DFT (r2SCAN) gives Co3Fe7Ni3Pd (P4mm) (remark: doubtful: it relaxed to a cell whose proportions differ from the given one's by over 8%) a lowest zone-center optical phonon frequency (negative if imaginary) of 50.60 1/cm.